DFT results

At the r2SCAN meta-GGA level, LiAu2 (Cmcm) shows a nearest neighbours (Li–Au) of 2.74 Å and a nearest neighbours (Au–Au) of 2.77 Å.
According to HSE06 hybrid DFT, HgPdBr6 (C2/m) has a calculated least direct gap of 1.32 eV, a calculated band gap with spin-orbit coupling of 1.10 eV and a calculated least direct gap with spin-orbit coupling of 1.22 eV.
At the r2SCAN meta-GGA level, PdGaRhO6 (P42nm) shows a hole mass (in the ab plane) of 3.5 m_e and a hole mass (along c) of 7.1 m_e.
According to r2SCAN meta-GGA, Hf3RuCu2 (P4/mmm) has a states at the Fermi level per eV per atom of its element (Hf 5d) of 0.80, a states at the Fermi level per eV per atom of its element (Ru 4d) of 0.24 and a states at the Fermi level per eV per atom of its element (Cu 3d) of 0.16.
At the r2SCAN meta-GGA level, BaMnAm2S5 (I4/mcm) shows a sizes of spin moments (with spin-orbit coupling, Mn) of 3.84 μB, a sizes of spin moments (with spin-orbit coupling, Am) of 5.78 μB and a net spin moment (with spin-orbit coupling) of 16.68 μB per formula unit.
At the r2SCAN+U+rVV10 level, RbCuMoBr6 (C2) shows an energy above hull of 58 meV/atom and a density of 4.09 g/cm³.
According to r2SCAN meta-GGA, CrFe2AlB4 (Pmmm) has a states at the Fermi level of 0.32 per eV per atom.
According to r2SCAN meta-GGA, Rb4PtO4 (I4/m) has a sizes of spin moments (with spin-orbit coupling, Pt) of 0.58 μB, a sizes of spin moments (with spin-orbit coupling, O) of 0.22 μB and a net spin moment (with spin-orbit coupling) of 1.76 μB per formula unit.